Calculations on NaLi₃Pa₂S₆ (sodium lithium protactinium sulfide) (C2/m, No. 12) with r²SCAN yield a nearest-neighbour Pa–S distance of 2.58 Å, a nearest-neighbour Li–S distance of 2.64 Å and a nearest-neighbour Na–S distance of 2.82 Å.

Calculations on TiRhZn intermetallic (Cmcm, No. 63) with r²SCAN yield a nearest-neighbour Zn–Zn distance of 2.51 Å and a nearest-neighbour Ti–Rh distance of 2.60 Å.

With r²SCAN+rVV10, we obtain for AlCsP₂S₄Se₃ (C2, No. 5) a nearest-neighbour P–S distance of 2.02 Å, a nearest-neighbour P–Se distance of 2.19 Å, a nearest-neighbour Al–S distance of 2.44 Å and a nearest-neighbour Cs–S distance of 3.60 Å.

With r²SCAN+rVV10, we obtain for RbAgPuSe₃ (rubidium silver plutonium selenide) (Cmcm, No. 63) a nearest-neighbour Ag–Se distance of 2.58 Å, a nearest-neighbour Pu–Se distance of 2.86 Å and a nearest-neighbour Rb–Se distance of 3.42 Å.

Calculations on SrHf4Se8 (R-3m) with r²SCAN+rVV10 yield a nearest-neighbour Hf–Se distance of 2.65 Å and a nearest-neighbour Sr–Se distance of 3.01 Å.

Calculations on NaHoS₂ (sodium holmium sulfide) (R3̄m, No. 166) with r²SCAN yield a nearest-neighbour Ho–S distance of 2.73 Å and a nearest-neighbour Na–S distance of 2.91 Å.

Calculations on RbTaS₃ (rubidium tantalum sulfide) (P2₁/m, No. 11) with r²SCAN+rVV10 yield a nearest-neighbour Ta–S distance of 2.21 Å and a nearest-neighbour Rb–S distance of 3.39 Å.

With r²SCAN, we obtain for Y8RhAu2 (C2/m) a nearest-neighbour Y–Au distance of 2.85 Å and a nearest-neighbour Y–Rh distance of 2.92 Å.

Calculations on BrF₂Fr (R3̄m, No. 166) with r²SCAN yield a nearest-neighbour Br–F distance of 1.97 Å and a nearest-neighbour Fr–F distance of 3.09 Å.

Calculations on CH₄LaNaO₇P₂ (P2₁/c, No. 14) with r²SCAN+rVV10 yield a nearest-neighbour H–O distance of 0.97 Å, a nearest-neighbour H–C distance of 1.09 Å, a nearest-neighbour P–O distance of 1.52 Å, a nearest-neighbour Na–O distance of 2.30 Å and a nearest-neighbour La–O distance of 2.33 Å.

Calculations on ScZnSi (scandium zinc silicide) (P6₃/mmc, No. 194) with r²SCAN yield a nearest-neighbour Zn–Si distance of 2.38 Å and a nearest-neighbour Sc–Zn distance of 2.91 Å.

Calculations on AsGeNaO₅ (C2/c, No. 15) with r²SCAN yield a nearest-neighbour Ge–O distance of 1.75 Å, a nearest-neighbour As–O distance of 1.81 Å and a nearest-neighbour Na–O distance of 2.26 Å.